Calculated properties

[DFT-PBE] C14 Laves phase NbFe2 in P63/mmc, -3% biaxial strain in the (0001) plane (remark: doubtful): calculated band gap = 0.00 eV
[DFT-r2SCAN] Co4C2AsCl in #187, at a pressure of 8 GPa: calculated band gap = 0.00 eV
[DFT-HSE06] Mg5Zn2Se7 in Immm: calculated band gap = 1.03 eV
[DFT-r2SCAN] WMn2Sn in #225: calculated band gap = 0.00 eV
[MS2] tungsten disulfide, 2D sheet: calculated band gap = 1.93 eV
[HSE06@PBE] LuGaO3 in #194, (0001)-plane biaxial strain: +0.5%: calculated band gap = 4.40 eV
[DFT-PBE] Cu6GaAlF12 in R-3m (remark: doubtful: so small a gap may close between the k-points): calculated band gap = 0.02 eV
[DFT-PBE] germanium monoxide, 2D sheet: calculated band gap = 2.15 eV
[GW (G0W0@PBE)] Al2InGaO6 in R3, at 6 GPa: calculated band gap = 5.43 eV
[HSE06@PBE] ordered Hf0.25Zr0.75O2 in #115: calculated band gap = 6.19 eV
[r²SCAN+D3(BJ)] NbMo3S7Se in #6, (001)-plane biaxial strain: +1.5%: calculated band gap = 0.00 eV
[DFT-PBEsol] Li4GeSiTe6 in #8: calculated band gap = 0.71 eV